Computed values

formula  system  method  remark  log₁₀ k at 150 °C (k in s⁻¹, from the initial state)  log₁₀ k at 250 °C (k in s⁻¹, from the initial state)  log₁₀ k at 350 °C (k in s⁻¹, from the initial state)
(100) facet of HfF₄  ligand transfer F* + AlCl2(CH3) → Cl* + AlFCl(CH3), which hands Cl to a top Hf atom (originally bonded to 6 F), A = 1.52 nm² per surface cell  transition-state theory on RPBE//r2SCAN+rVV10  r2SCAN+rVV10 missed its lab check on barriers; the products lie above the transition state; this method's largest rise lies between other states  9.4  9.9  10.2